Computed values

| Formula | Space group | System | Functional | Remark | Result |
|---|---|---|---|---|---|
| Ge2Pd | No. 58 | - | HSE06 | without LO-TO splitting | highest phonon wavenumber at q = 0 (without LO–TO splitting) 241 cm⁻¹ |
| Cu3Ta | No. 221 | lattice fixed to that of TaCo3 | WC | - | DOS near EF (about ±0.2 eV) 1.371 states/eV per atom; mean Fermi speed 2.522 10⁵ m/s |
| Cs2ThAu2Te4 | C2/m | - | PET-MAD-S 1.6 (machine-learned potential) | - | bulk modulus 18 GPa |
| ordered In0.25Ga0.75P | No. 160 | lattice fixed to that of InGa3As4 | CAM-B3LYP | - | theoretical VBM–CBM gap 3.6 eV |
| FeRhAl2 | P4/mmm | - | PBEsol | - | elastic constant C12 145.1 GPa; elastic constant C13 133.3 GPa; elastic constant C33 347.6 GPa; elastic constant C44 134.8 GPa; largest atomic spin magnetic moment 0.413 Bohr magnetons; polycrystalline Poisson's ratio ν (Hill average) 0.255 |
| F6K3Zn | No. 2 | under biaxial strain of -3% in the (001) plane | HSE03 | - | strain energy Es 3.889 meV/atom; direction-averaged in-plane stress σip (positive for tension) -1.266 GPa |
| ditantalum silicide | No. 140 | ε = +2.4% along [100], all other strain components zero | HISS | - | lowest optical phonon frequency at Γ (imaginary shown as negative) 115.8 cm⁻¹ |
| AuCuSe4SiZn | No. 82 | - | BEEF-vdW | - | volume per atom 24 Å3/atom |
| CN2Ta3Zr3 | No. 156 | - | HSE12+SOC | - | theoretical VBM–CBM gap 0.0 eV |
| In2Ni3W | No. 123 | - | PET-OMat-S (machine-learned potential) | without LO-TO splitting | highest phonon wavenumber at q = 0 (without LO–TO splitting) 204 cm⁻¹ |
| AlAuS2 | No. 194 | - | LDA | - | CBM effective mass 0.29 m0 |
| Al2AsGa3Sb4 | No. 160 | -1.6% [0001] uniaxial strain | rev-vdW-DF2 | - | DOS near EF (about ±0.2 eV) 0.048 states/eV per atom |